Simulation summary

With PBEsol, we obtain for Li2PbI4 (C2/m) (remark: without LO-TO splitting) a top zone-centre optical mode of 306 cm-1.

Calculations on Ca3Ga3Si2TaO14 (P321) with PBEsol (remark: without LO-TO splitting) yield a top zone-centre optical mode of 974 cm-1.